## SrLaPd2As2 (Imm2)
HISS results
density of states within about 0.4 eV of the Fermi level: 0.215 states/eV per atom

## epsilon-elemental iron, uud state
DFT-PBEsol results
density of states within about 0.4 eV of the Fermi level: 1.274 states/eV per atom
energy relative to the parallel start: 0.000 meV per Fe atom

## BaAuGa (Pnma)
MS-PBEl results
density of states within about 0.4 eV of the Fermi level: 0.510 states/eV per atom

## BaSrZrTaO6 (P4/nmm)
DFT-HSE06 results
density of states within about 0.4 eV of the Fermi level: 0.173 states/eV per atom

## Mn5Ga6 (Immm)
TASK results
density of states within about 0.4 eV of the Fermi level: 0.406 states/eV per atom
spin polarisation near the Fermi level: -33.59 %
largest spin moment on one atom: 3.444 μB

## HfAs2 (Pnma)
DFT-HSE06 results
density of states within about 0.4 eV of the Fermi level: 0.089 states/eV per atom

## Cu3AsTe4 (Pmn21), +0.75% biaxial strain in the (001) plane
DFT-r2SCAN results
density of states within about 0.4 eV of the Fermi level: 0.407 states/eV per atom
energy relative to the unstrained cell: 0.865 meV/atom
mean in-plane stress, positive in tension: 0.798 GPa

## BaEu2Cu6Al3 (C2/m), +1.2% (010) biaxial strain
TM results
density of states within about 0.4 eV of the Fermi level: 1.517 states/eV per atom
spin polarisation near the Fermi level: 65.58 %
largest spin moment on one atom: 6.454 μB

## Ca6CrSO7 (F-43m)
DFT-r2SCAN results
remark: doubtful: the average over energy may be far from the value at the Fermi level itself, and can even change the other way
density of states within about 0.4 eV of the Fermi level: 0.272 states/eV per atom

## Co2PtPd (P4/mmm), spins ferromagnetic
DFT-r2SCAN results
density of states within about 0.4 eV of the Fermi level: 0.854 states/eV per atom
spin polarisation near the Fermi level: -66.08 %
largest spin moment on one atom: 2.162 μB

## W2V2S5Te3 (P3m1)
r2SCAN+D3(BJ) results
density of states within about 0.4 eV of the Fermi level: 0.209 states/eV per atom
spin polarisation near the Fermi level: -31.47 %
largest spin moment on one atom: 0.983 μB

## C4H12AuN2O6 (C2/c), constrained to the C4H12CuN2O6 lattice
r2SCAN+D3(BJ) results
density of states within about 0.4 eV of the Fermi level: 0.111 states/eV per atom